First-principles data

crystal  case  functional  remark  mean ICOHP of the intact back bonds to Ge, Si before the modification (surface Si bonded to 1 O of the added atoms) [eV]  mean ICOHP of the intact back bonds to Ge, Si after the modification (surface Si bonded to 1 O of the added atoms) [eV]
O/Si$_{0.5}$Ge$_{0.5}$(100)-p(2×2) (buckled dimers) at 9.8 O nm⁻², from the clean surface  cell area 1.23 nm²  r²SCAN+rVV10  a rebuilt layer, which a real surface needn't reach; from a provisional projection; one random arrangement of the alloy  -5.25  -5.24